With PBE0, we obtain for CsF6Sb (R-3) a computed least direct gap of 8.66 eV, a density of 3.85 g/cm³ and an energy above competing phases of -103 meV/atom.